Ge4S2SeTe (P4mm) was studied in SevenNet-0 (machine-learned potential), where its cell volume per atom equals 24.0 A^3/atom.
Within DFT-HSE06, Co3Hf (Pm-3m, #221) (remark: doubtful: the run may have ended in a false, metastable or unconverged electronic or spin state) is found to have an average DOS within approximately ±0.2 eV of the Fermi level of 0.445 states/eV per atom, a spin polarization near EF of 20.03 %, an elastic stiffness coefficient c11 of -207.9 GPa, an elastic stiffness coefficient c12 of 119.9 GPa, an elastic stiffness coefficient c44 of -157.0 GPa and a largest atomic spin magnetic moment of 1.386 μ_B.
gallium antimonate (F-43m, #216) was studied in MACE-MPA-0 (machine-learned potential), where its lowest zone-centre optic mode frequency (negative when imaginary) equals -132.1 cm⁻¹.
Fe2MnSi3 (Cmmm, #65) was studied in DFT-r2SCAN, where its cell volume per atom equals 13.2 A^3/atom.
Within PET-MAD-S 1.6 (machine-learned potential), AlGaIn2Sb4 (I-42m, #121) is found to have an E_form of -0.23 eV/atom.
As4CaMg5 (P-3m1, #164) (-3% equibiaxial strain in (10-10)) was studied in HSE12 (remark: without LO-TO splitting), where its highest-frequency Γ mode without LO–TO splitting equals 306 cm⁻¹.
Within DFT-HSE06, MgTaTi (P4/nmm, #129) (remark: doubtful: it includes the strain energy of another functional's geometry) is found to have an E_form of 0.07 eV/atom.
Within PET-MAD-S 1.6 (machine-learned potential), Hg2SSe (P-4m2, #115) (remark: without LO-TO splitting) is found to have a highest-frequency Γ mode without LO–TO splitting of 238 cm⁻¹.
Within DFT-HSE06, In4N2PSb (P3m1) (-1% biaxial strain in the (0001) plane) is found to have a calculated bandgap energy of 0.00 eV.
copper monosulfide (P6_3mc, #186) was studied in MACE-MPA-0 (machine-learned potential), where its lowest zone-centre optic mode frequency (negative when imaginary) equals 26.18 cm⁻¹.
Within DFT-r2SCAN, Mo2TaZr (Fm-3m, #225) is found to have an elastic stiffness coefficient c44 of 29.77 GPa, a Poisson's ratio νH in the Hill approximation of 0.398, a polycrystalline longitudinal sound velocity of 4.797 km/s, a transverse wave speed cT in a polycrystalline solid of 1.976 km/s and a Debye temperature from elastic constants of 256.4 K.
Within MACE-MPA-0+D3(BJ) (machine-learned potential), Bi2BrISe2 (Pm, #6) (ε_[001] = +1.6%, uniaxial) (remark: without LO-TO splitting) is found to have a highest-frequency Γ mode without LO–TO splitting of 175 cm⁻¹.
GeNNaO (Pmmn, #59) was studied in DFT-r2SCAN, where its lowest zone-centre optic mode frequency (negative when imaginary) equals -256.8 cm⁻¹.
Within DFT-PBEsol, AsPZr2 (R3m, #160) (remark: doubtful) is found to have a unit-cell parameter c of 19.28 Å.
Within TM, ScGaAl2N4 (Cmmm) (-1.5% uniaxial strain along [100]) is found to have a cell volume per atom of 9.4 A^3/atom.
Within r2SCAN+D3(BJ), AgAuBr4 (C2/c, #15) is found to have a calculated bandgap energy of 0.43 eV.